| Crystal | Symmetry | Case | Method | Remark | Result |
|---|---|---|---|---|---|
| wurtzite GaN with Mg on 4.17% of the cation sites and Zr on 4.17% of the cation sites | - | stress-free, one quasi-random Ga44Mg2Zr2N48 cell, uniform polarization reversal through the layered hexagonal structure | r2SCAN+rVV10 | not checked against measurements | energy barrier for polarization reversal 414.7 meV per formula unit; reaction energy of polarization switching, E_final − E_initial, without dopant rearrangement 0.8 meV per formula unit; switched charge density along c divided by two (P_s) 130.8 μC/cm² |
| Ru(0001) (clean surface) | - | reaction HfCl4 → HfCl3* + Cl* at a full inhibitor layer of pyridine (bound by pyridine → pyridine*; 2.5 per nm²), slab cell with a surface area of 1.57 nm² | r2SCAN+rVV10 | not checked against measurements; the inhibitors move aside, over an unknown barrier | transition-state level, with the zero of energy at the separated reactants -1.14 eV; reaction barrier from the adsorbed state 0.28 eV; TS energy on the inhibited surface relative to that on the uninhibited surface, each at its best site 1.68 eV; E(adsorbed products) − E(separated reactants) -2.08 eV |
| orthorhombic TaPd2 | Immm | - | hybrid DFT (HSE06) | not checked against measurements | areal ballistic conductance for transport normal to the (001) plane 0.497 ×10¹⁵ S/m²; areal ballistic conductance for transport normal to the (100) plane 0.904 ×10¹⁵ S/m²; areal ballistic conductance for transport normal to the (010) plane 0.879 ×10¹⁵ S/m²; areal ballistic conductance for transport normal to the (110) plane 0.888 ×10¹⁵ S/m²; areal ballistic conductance for transport normal to the (101) plane 0.889 ×10¹⁵ S/m²; areal ballistic conductance for transport normal to the (011) plane 0.828 ×10¹⁵ S/m² |
| AlMe2Cl adsorbed on hydroxylated bixbyite In2O3(111), with 3.4 bridging OH per nm² | - | intact molecule, surface coverage 0.56 nm^-2 | ωB97M-V//r2SCAN+rVV10 | not checked against measurements; counts from the monomer, though the vapour can be largely dimers; at best metastable, as a reacted form is lower in r2SCAN+rVV10 | adsorption energy (negative if bound) -2.76 eV |